Simulation summary

Crystal & Space group & Method & Remark & Bulk modulus [GPa] \\
\hline
Cs2Au4AsP & Amm2 & MACE-MPA-0+D3(BJ) (machine-learned potential) & - & 24 \\
MgBeGe2P3Sb & P1 & r2SCAN & - & 70 \\
Mg6Ir2Ag & P-3m1 & MACE-MPA-0 (machine-learned potential) & - & 84 \\
Co2PtNi2 & R-3m & PBEsol & - & 238 \\
YbAgGe & P-62m & PBEsol & - & 80 \\
BaSrW2O8 & I-4 & WC & - & 68 \\
RbMgCrBr6 & P312 & PET-OMat-S (machine-learned potential) & - & 14 \\
Y3Ni2AuIn3 & P-62m & PET-OMat-S (machine-learned potential) & - & 81 \\
Ti2CuAl3 & P63/mmc & EAM (force field) & doubtful: it relaxed to a cell whose proportions differ from the given one's by over 8% & 71 \\
Ta2WMo & P4mm & PET-OMAD-S (machine-learned potential) & - & 221 \\
ScSbSe3 & R3m & PET-OMAD-S+D3(BJ) (machine-learned potential) & - & 43 \\
MgLa2Zn & Fm-3m & PBEsol & - & 43 \\
Hf4Se5S3 & Pm & r²SCAN+D3(BJ) & - & 35 \\
Fe2PtCo4Ni2 & C2/m & MACE-MPA-0 (machine-learned potential) & - & 197 \\
Zn2InAl2 & I4/mmm & BEEF-vdW & - & 52 \\
LaZrTe3 & C2/m & PET-MAD-S 1.6 (machine-learned potential) & - & 48 \\
Pt2PdNi6 & P42/mnm & EAM (force field) & - & 198 \\
Pt2NiCuAl6 & Cm & PBEsol & - & 146 \\
Ti2MoWCo6Pt6 & I-42m & MACE-MPA-0 (machine-learned potential) & - & 226 \\
SrPb2Se3 & Immm & r2SCAN & - & 49 \\
Ta3NbRu2 & Amm2 & PBEsol & - & 248 \\
MgZnAg4Si2S8 & Amm2 & PBEsol & - & 70 \\
SrCa3Sc2Ag8Ge6 & Fmm2 & PET-MAD-S 1.6 (machine-learned potential) & - & 65 \\
TaW2B6 & R-3m & r2SCAN & - & 317 \\